DFT results

According to r2SCAN, an O atom (bonded to 1 Ga and 3 Zn; 3.32 Å from the defect) at interstitial H (charge -1; as H on metal; nearest metals Zn at 1.6 Å, Zn at 1.7 Å, Zn at 2.7 Å, Zn at 2.9 Å and Zn at 3.0 Å) in a-GaZnO (Ga:Zn = 1:5) (remark: not checked against measurements; a learned potential made the glass; usually not the lowest form at this charge; includes a lasting rearrangement of the glass; without the cell's charged background, about 0.2 eV higher per unit of positive charge; with the core hole its sign may differ) has an initial-state O 1s core-level shift (CLS) from the mean O binding energy in the defect-free film of 0.27 eV and an O 1s BE shift (initial state only, same atom, defective minus pristine) of -0.08 eV.
According to r2SCAN, an O atom (bonded to 2 In and 2 Zn; 3.54 Å from the defect) at interstitial H (charge -1; as H on metal; nearest metals Zn at 1.6 Å, Zn at 1.8 Å, Zn at 2.2 Å, Zn at 3.3 Å and Zn at 3.3 Å) in amorphous In-Zn oxide (In:Zn = 1:5) (remark: not checked against measurements; a learned potential made the glass; usually not the lowest form at this charge; includes a lasting rearrangement of the glass; without the cell's charged background, about 0.2 eV higher per unit of positive charge; with the core hole its sign may differ) has an initial-state O 1s core-level shift (CLS) from the mean O binding energy in the defect-free film of -0.62 eV and an O 1s BE shift (initial state only, same atom, defective minus pristine) of 0.11 eV.
According to r2SCAN, an O atom (bonded to 1 In and 2 Ga; 3.11 Å from the defect) at an O vacancy (charge 0; the missing O was bonded to 2 In and 1 Ga; nearest metals Ga at 1.6 Å, In at 1.9 Å, In at 2.6 Å, Ga at 3.1 Å and In at 3.6 Å) in a-InGaO (In:Ga = 2:1) (remark: not checked against measurements; a learned potential made the glass; with the core hole its sign may differ) has an initial-state O 1s core-level shift (CLS) from the mean O binding energy in the defect-free film of 0.22 eV and an O 1s BE shift (initial state only, same atom, defective minus pristine) of -0.18 eV.
According to r2SCAN, an O atom (bonded to 3 In and 1 Ga; 3.88 Å from the defect) at interstitial H (charge -1; as a hydroxyl; nearest metals Ga at 2.4 Å, In at 2.4 Å, In at 2.5 Å, In at 2.7 Å and In at 3.5 Å) in a-InGaO (In:Ga = 3:1) (remark: not checked against measurements; a learned potential made the glass; metals trap two of the electrons, and in HSE06 such forms are almost never as stable as charge +1; includes a lasting rearrangement of the glass; without the cell's charged background, about 0.2 eV higher per unit of positive charge; with the core hole its sign may differ) has an initial-state O 1s core-level shift (CLS) from the mean O binding energy in the defect-free film of 0.09 eV and an O 1s BE shift (initial state only, same atom, defective minus pristine) of 0.05 eV.
At the r2SCAN level, an O atom (bonded to 2 In and 2 Zn; 3.29 Å from the defect) at an O vacancy (charge 0; the missing O was bonded to 2 In and 2 Zn; nearest metals In at 1.7 Å, Zn at 2.1 Å, Zn at 2.4 Å, In at 2.6 Å and Zn at 3.2 Å) in a-InZnO (In:Zn = 1:2) (remark: not checked against measurements; a learned potential made the glass; it may ionize in a larger cell; with the core hole its sign may differ) shows an initial-state O 1s core-level shift (CLS) from the mean O binding energy in the defect-free film of 0.00 eV and an O 1s BE shift (initial state only, same atom, defective minus pristine) of 0.14 eV.
At the r2SCAN level, an O atom (of a hydroxyl; neighbours Zn at 1.99 Å (which has 4 O), In at 2.35 Å (6 O), Zn at 2.42 Å (5 O); H at 0.968 Å; 0.97 Å from the defect) at interstitial H (charge -1; as a hydroxyl; nearest metals Zn at 2.4 Å, Zn at 2.7 Å, Zn at 2.7 Å, In at 2.8 Å and In at 2.9 Å) in a-InZnO (In:Zn = 1:3) (remark: not checked against measurements; a learned potential made the glass; it may ionize in a larger cell; metals trap two of the electrons, and in HSE06 such forms are almost never as stable as charge +1; includes a lasting rearrangement of the glass; without the cell's charged background, about 0.2 eV higher per unit of positive charge; with the core hole its sign may differ) shows an initial-state O 1s core-level shift (CLS) from the mean O binding energy in the defect-free film of 0.32 eV and an O 1s BE shift (initial state only, same atom, defective minus pristine) of 0.87 eV.
At the r2SCAN level, an O atom (bonded to 1 In and 2 Ga; 2.65 Å from the defect) at interstitial H (charge -1; as a hydroxyl; nearest metals Ga at 2.3 Å, Ga at 2.6 Å, In at 2.6 Å, In at 2.9 Å and Ga at 3.1 Å) in a-InGaO (In:Ga = 1:1) (remark: not checked against measurements; a learned potential made the glass; metals trap two of the electrons, and in HSE06 such forms are almost never as stable as charge +1; includes a lasting rearrangement of the glass; without the cell's charged background, about 0.2 eV higher per unit of positive charge; with the core hole its sign may differ) shows an initial-state O 1s core-level shift (CLS) from the mean O binding energy in the defect-free film of 0.26 eV and an O 1s BE shift (initial state only, same atom, defective minus pristine) of 0.18 eV.
According to r2SCAN, an O atom (bonded to 1 In, 1 Ga and 1 Zn; to 1 In, 2 Ga and 1 Zn without the defect; 2.88 Å from the defect) at interstitial H (charge -1; as a hydroxyl; nearest metals Ga at 2.4 Å, Ga at 2.8 Å, Zn at 2.8 Å, In at 2.9 Å and In at 3.1 Å) in amorphous In-Ga-Zn-O (In:Ga:Zn = 2:3:1) (remark: not checked against measurements; a learned potential made the glass; it may ionize in a larger cell; metals trap two of the electrons, and in HSE06 such forms are almost never as stable as charge +1; includes a lasting rearrangement of the glass; without the cell's charged background, about 0.2 eV higher per unit of positive charge; with the core hole its sign may differ) has an initial-state O 1s core-level shift (CLS) from the mean O binding energy in the defect-free film of -0.30 eV and an O 1s BE shift (initial state only, same atom, defective minus pristine) of -0.97 eV.
At the r2SCAN level, an O atom (bonded to 1 Ga and 3 Zn; to 4 Zn without the defect; 1.74 Å from the defect) at an O vacancy (charge +2; the missing O was bonded to 2 Ga and 1 Zn; nearest metals Ga at 1.4 Å, Zn at 2.2 Å, Ga at 2.5 Å, Zn at 2.7 Å and Zn at 2.8 Å) in amorphous In-Ga-Zn-O (In:Ga:Zn = 2:1:3) (remark: not checked against measurements; a learned potential made the glass; includes a lasting rearrangement of the glass; without the cell's charged background, about 0.2 eV higher per unit of positive charge; with the core hole its sign may differ) shows an initial-state O 1s core-level shift (CLS) from the mean O binding energy in the defect-free film of 0.33 eV and an O 1s BE shift (initial state only, same atom, defective minus pristine) of 0.46 eV.
At the r2SCAN level, an O atom (bonded to 2 Ga and 1 Zn; 2.95 Å from the defect) at an O vacancy (charge +2; the missing O was bonded to 3 Ga; nearest metals Ga at 2.5 Å, Ga at 3.3 Å, Zn at 3.3 Å, Zn at 3.4 Å and Ga at 3.5 Å) in amorphous Ga-Zn oxide (Ga:Zn = 2:1) (remark: not checked against measurements; a learned potential made the glass; includes a lasting rearrangement of the glass; without the cell's charged background, about 0.2 eV higher per unit of positive charge; with the core hole its sign may differ) shows an initial-state O 1s core-level shift (CLS) from the mean O binding energy in the defect-free film of -0.02 eV and an O 1s BE shift (initial state only, same atom, defective minus pristine) of -0.08 eV.
At the r2SCAN level, an O atom (bonded to 1 In and 2 Ga; 3.09 Å from the defect) at an O vacancy (charge +2; the missing O was bonded to 2 In, 1 Ga and 1 Zn; nearest metals Zn at 2.0 Å, Ga at 2.5 Å, In at 2.6 Å, In at 2.7 Å and Ga at 2.8 Å) in amorphous In-Ga-Zn-O (In:Ga:Zn = 2:1:2) (remark: not checked against measurements; a learned potential made the glass; without the cell's charged background, about 0.2 eV higher per unit of positive charge; with the core hole its sign may differ) shows an initial-state O 1s core-level shift (CLS) from the mean O binding energy in the defect-free film of 0.80 eV and an O 1s BE shift (initial state only, same atom, defective minus pristine) of 0.26 eV.
According to r2SCAN, an O atom (bonded to 1 In, 1 Ga and 2 Zn; 3.49 Å from the defect) at interstitial H (charge +1; as a hydroxyl; nearest metals Zn at 2.2 Å, Zn at 2.4 Å, Ga at 2.4 Å, In at 2.7 Å and Zn at 2.8 Å) in amorphous In-Ga-Zn-O (In:Ga:Zn = 1:3:6) (remark: not checked against measurements; a learned potential made the glass; without the cell's charged background, about 0.2 eV higher per unit of positive charge; with the core hole its sign may differ) has an initial-state O 1s core-level shift (CLS) from the mean O binding energy in the defect-free film of 0.68 eV and an O 1s BE shift (initial state only, same atom, defective minus pristine) of 0.00 eV.